DFT results

We ran DFT-r2SCAN on HgAl2O4 (space group Fd-3m, No. 227) and found that its electronic permittivity by r2SCAN is 4.09.